We ran transition-state theory on HSE06-D3(BJ)//r2SCAN+rVV10 with a CCSD(T) cluster correction on the etch step (*NH)SiF2(CH3) + HF(g) + NH3(g) → *NH2 + NH3(g) + SiF3(CH3)(g) (HF breaking the last Si-N back bond, with NH3 as the proton's relay) on α-cristobalite SiO2(101) with 4.9 single silanols per nm² (1.63 nm² cell) (remark: r2SCAN+rVV10 missed its lab check on barriers; a lower path may exist; a proton is already shared or passed in the adsorbed state; the products lie above the transition state) and found that its decadic logarithm of the barrier-crossing rate constant in s⁻¹ from the adsorbed state at 25 °C is 4.8, its decadic logarithm of the barrier-crossing rate constant in s⁻¹ from the adsorbed state at 250 °C is 8.5 and its decadic logarithm of the barrier-crossing rate constant in s⁻¹ from the adsorbed state at 600 °C is 10.6.